Simulation summary

* NaH (Fm-3m), -1.2% uniaxial strain along [001]: DFT (LDA) mean electron effective mass 0.45 electron masses
* Cs4TiSe4 (P-43m): DFT (PBE) mean electron effective mass 1.76 electron masses
* Hf2ZrS6 (No. 148), +1.5% (0001) biaxial strain: DFT (PBE) mean electron effective mass 0.67 electron masses
* monoclinic ZrO2 (P21/c), +1.5% uniaxial strain along [010]: DFT (r2SCAN) mean electron effective mass 1.29 electron masses
* HfSi3O8 (No. 3): DFT (LDA) mean electron effective mass 0.87 electron masses
* Al3BN4 (P-43m): DFT (PBE) mean electron effective mass 0.47 electron masses
* Mg4CuGaO6 (No. 10), P = 2 GPa: mBJ mean electron effective mass 0.53 electron masses
* K2TaNbO6 (Amm2): DFT (LDA) mean electron effective mass 0.43 electron masses
* ordered Hf0.25Zr0.25Ti0.5O2 (No. 35), [100] axis strained uniaxially by +1%: DFT (PBEsol) (remark: doubtful: the result may have an error that comes from the set-up or the analysis) mean electron effective mass 1.86 electron masses
* zircon GdVO4, +1% (110) biaxial strain: DFT (PBE) mean electron effective mass 1.10 electron masses
* SrGeO3 (No. 155), P = 20 GPa: DFT (PBEsol) mean electron effective mass 0.38 electron masses
* SnSi4C5 (Imm2): DFT (PBEsol) mean electron effective mass 0.29 electron masses
* YScInN3 (No. 156): DFT (PBEsol) mean electron effective mass 0.46 electron masses
* PbVO3 (P4mm): DFT (PBEsol) (remark: doubtful: the gap is so narrow that the bands may be inverted) mean electron effective mass 2.92 electron masses
* ordered W0.5Mo0.5SSe (No. 8), [001] axis strained uniaxially by +1.2%: PBE+D3(BJ) (remark: doubtful) mean electron effective mass 0.62 electron masses
* SnSi6C7 (No. 160): DFT (PBE) mean electron effective mass 0.43 electron masses
* MoSeTe (R3m), +4.5% shear strain between [1-100] and [0001]: PW91 (remark: doubtful) mean electron effective mass 0.53 electron masses
* ordered Sc0.5Ga0.5N (No. 156), +4.5% (11-20) biaxial strain, out-of-plane dimension fixed: DFT (LDA) mean electron effective mass 0.20 electron masses
* cubic TiO2 (No. 225): DFT (r2SCAN) mean electron effective mass 0.83 electron masses [experiment: TiO2 (anatase, I41/amd): electron mass = 1 m_e (single crystal)]
* Bi2Sb4Se6Te3, free-standing 2D crystal, +2.4% in-plane biaxial strain: PBE+D3(BJ) mean electron effective mass 0.10 electron masses
* Ba2ScTaO6 (Pmm2), -1.5% uniaxial strain along [100]: DFT (r2SCAN) (remark: doubtful) mean electron effective mass 0.68 electron masses
* NaSr2AsI2 (No. 187): DFT (PBEsol) mean electron effective mass 0.20 electron masses
* Si3P4 (P63): revPBE+D3(BJ) mean electron effective mass 0.52 electron masses
* rutile HfO2 (No. 136): DFT (PBEsol) mean electron effective mass 0.72 electron masses